VReTe2O12 [P21], (100) surface; HSE06, as a correction to r²SCAN+rVV10 (remark: about 0.3 eV more on a face of like energy; a learned potential puts a cut that couldn't be used 0.13 J/m² lower); ionisation energy by HSE06: 9.92 eV; electron affinity by HSE06 at the most stable face: 6.98 eV
CsAl2SbTe2 [P-4m2], (001) surface, atoms: as cut; HSE06, as a correction to r²SCAN+rVV10; ionisation energy by HSE06: 1.24 eV; electron affinity by HSE06: -0.54 eV
GaTi$_{2}$VO$_{8}$(010) surface [Pc]; HSE06, as a correction to r²SCAN+rVV10; ionisation energy by HSE06: 9.41 eV
Rb$_{2}$CuAs(100) surface [Cmcm]; HSE06, as a correction to r²SCAN; ionisation energy by HSE06: 1.67 eV; electron affinity by HSE06: -0.01 eV
Rb$_{3}$Mg$_{2}$ZnAs$_{3}$(001) surface [Pmmn]; HSE06, as a correction to r²SCAN+rVV10; ionisation energy by HSE06: 1.67 eV; electron affinity by HSE06 at the most stable face: -0.13 eV
wolframite-type ScTaO$_{4}$(010) surface, against: SiC; HSE06, as a correction to r²SCAN; ionisation energy by HSE06: 8.11 eV; electron affinity by HSE06: 2.28 eV
BiInF$_{8}$(001) surface [C2/m]; HSE06, as a correction to r²SCAN+rVV10; ionisation energy by HSE06: 12.18 eV; electron affinity by HSE06 at the most stable face: 7.07 eV
BeGa$_{2}$O$_{4}$(0001) surface [R$\bar{3}$]; HSE06, as a correction to r²SCAN+rVV10 (remark: about 0.7 eV more on a face of like energy); ionisation energy by HSE06: 8.01 eV; electron affinity by HSE06 at the most stable face: 2.97 eV
AlVO$_{4}$(001) surface [C2/m]; HSE06, as a correction to r²SCAN+rVV10; ionisation energy by HSE06: 8.29 eV; electron affinity by HSE06 at the most stable face: 4.45 eV
CsCuBeTe2 [Pbcm], (112) surface; HSE06, as a correction to r²SCAN+rVV10 (remark: about 0.4 eV more on a face of like energy); ionisation energy by HSE06: 4.45 eV; electron affinity by HSE06 at the most stable face: 2.07 eV
Ba$_{2}$Ca$_{2}$Cu$_{2}$Ga$_{2}$O$_{6}$SeS(111) surface [Pmma]; HSE06, as a correction to r²SCAN+rVV10 (remark: about 0.5 eV less on a face of like energy; the crystal distorts in a learned potential); ionisation energy by HSE06: 4.29 eV; electron affinity by HSE06 at the most stable face: 2.45 eV
Ca$_{3}$Cd$_{2}$O$_{4}$(OH)F(0001) surface [R$\bar{3}$m]; HSE06, as a correction to r²SCAN+rVV10; ionisation energy by HSE06: 7.70 eV; electron affinity by HSE06 at the most stable face: 3.78 eV